Computed values

formula & space group & measured & method & result \\
\hline
(Se2S2)(SO3F)2 & P-1 & - & HSE06+D3 & computed lowest direct bandgap 2.37 eV; calculated density 3.06 g/cm³; signed distance to the hull of all other phases (positive above) 16 meV/atom \\
matlockite-type ClOY & - & - & HSE06 & computed lowest direct bandgap 6.49 eV \\
AgS₂Sc & Fd3̄m & - & HSE06 & computed lowest direct bandgap 2.68 eV; computed energy gap including spin-orbit interaction 2.29 eV \\
SnAs2 & Pbam & - & HSE06 & computed lowest direct bandgap 0.94 eV; calculated density 5.20 g/cm³; signed distance to the hull of all other phases (positive above) 2 meV/atom \\
chalcopyrite AlCuS₂ & - & band gap = 3.5 eV (chalcopyrite, 298 K) & r2SCAN & computed lowest direct bandgap 2.28 eV \\
B₂O₃ & I2₁3 & - & HSE06 & computed lowest direct bandgap 8.53 eV \\
AgCdRbTe₂ & Pnma & - & HSE06+D3 & computed lowest direct bandgap 1.30 eV; computed energy gap including spin-orbit interaction 1.16 eV; calculated density 6.17 g/cm³; signed distance to the hull of all other phases (positive above) 18 meV/atom \\
CaCoO₃ & Pnma & - & r2SCAN & computed lowest direct bandgap 0.15 eV \\